DFT results

Within rev-vdW-DF2, an ordered monolayer of the aminosilane C14H16F17NSi (O-H* + R-SiMe2(NMe2) → O-SiMe2R* + HNMe2, R = 1H,1H,2H,2H-perfluorodecyl) on β-Si3N4(0001) with 6.0 OH and 6.0 NH per nm² (2 molecules per nm², 1 per cell) (remark: not checked against measurements) is found to have a ΔE_rxn per molecule (vs uncoated surface + gas, negative if favourable) of -1.37 eV and an area-normalized reaction energy with respect to the uncoated substrate and the vapor (negative values favorable) of -2.7 eV/nm².